Ga3AlP3Sb in R3m by DFT (r2SCAN) => formation energy -0.43 eV per atom